DFT results

* V3CoNi2Si3 [P3m1], neutral Si-on-Ni antisite (next to 1 Si and 7 V), 36-atom cell, from the pure elements: mBEEF (remark: doubtful: it includes the strain energy of another functional's geometry) formation energy -0.85 eV
* ordered In<sub>0.5</sub>Al<sub>0.5</sub>As<sub>0.625</sub>Sb<sub>0.375</sub> [Cm], neutral Sb vacancy defect (Vac<sub>Sb</sub>) (next to 1 Al and 3 In), 32-atom cell, chemical potentials of the pure elements: DFT-HSE06 (remark: doubtful: it includes the strain energy of another functional's geometry) formation energy 2.36 eV
* Au<sub>5</sub>SiSb [P4/mmm], neutral antisite Au on the Si sublattice (Au<sub>Si</sub>), 28-atom cell, chemical potentials of the pure elements: DFT-PBEsol formation energy 0.80 eV
* HfTi4C5 [I4/m], neutral Hf vacancy, 40-atom cell, from the pure elements: optB88-vdW (remark: doubtful: it includes the strain energy of another functional's geometry) formation energy 8.68 eV
* Ga5AlAs2Sb4 [Pmm2], neutral As-on-Ga antisite (site 1 of 5), 24-atom cell, from the pure elements: r2SCAN+D3(BJ) formation energy 1.85 eV
* ordered Mg<sub>2.5</sub>Zn<sub>0.5</sub>Ag [Pbam], neutral Mg vacancy defect (Vac<sub>Mg</sub>) (next to 4 Ag, 8 Mg and 2 Zn), 32-atom cell, chemical potentials of the pure elements: PET-OMAD-S (machine-learned potential) formation energy 0.57 eV
* Zn<sub>7</sub>NiY<sub>2</sub> [P-4m2], neutral Zn vacancy defect (Vac<sub>Zn</sub>) (site 5 of 5), 30-atom cell, chemical potentials of the pure elements: DFT-r2SCAN formation energy 0.96 eV
* BiNa<sub>2</sub>Cs [R-3m], neutral Bi vacancy defect (Vac<sub>Bi</sub>), 32-atom cell, chemical potentials of the pure elements: DFT-r2SCAN formation energy 3.08 eV